[rev-vdW-DF2//r2SCAN+rVV10] single-silanol-terminated (101) surface of α-cristobalite SiO2 with a hydroxyl density of 4.9 nm⁻², etch step (*O)3GeF + HF(g) + H2O(g) → (*O)2GeF2 + *OH + H2O(g) (HF breaking the Ge-O back bond, with H2O as the proton's relay; Ge in place of the reacting Si atom), supercell cross-section 1.63 nm² (remark: not checked against measurements): total adsorption energy of the two co-adsorbed reactants (negative for exothermic adsorption) = -1.33 eV, reaction energy E_rxn (separated reactants to separated products, best of the sites sampled) = -0.25 eV, E(adsorbed products) − E(separated reactants) = -0.43 eV